Simulation summary

Compound	Space group	System	Theory	Remark	Electronic density of states near the Fermi level (within about 0.4 eV) [states/eV per atom]
ordered ZrIn0.5Al0.5	P4/mmm, No. 123	-	vdW-DF	doubtful: the average over energy may be far from the value at the Fermi level itself, and can even change the other way	0.676
NbNi2Al3 intermetallic	P4/mmm, No. 123	neutral missing aluminum atom (4-fold site), 24-site supercell	TM	-	0.517